Calculated properties

Within r2SCAN+U, GaIn2Fe3O9 (space group P6_3/mcm) is found to have a D_calc of 5.96 g/cm^3 and an energy relative to the most stable decomposition products of 45 meV/atom.
Cr2GeO5 (space group C2/c) was studied in r2SCAN+U, where its magnetization M equals 0.00 μB per atom.
InSc4N5 (space group I4/mmm) was studied in r²SCAN, where its volume equals 13.2 A^3/atom.
Cr2PdRb2Te4 (space group P4_2/nnm) was studied in r2SCAN+rVV10, where its compression modulus equals 26 GPa.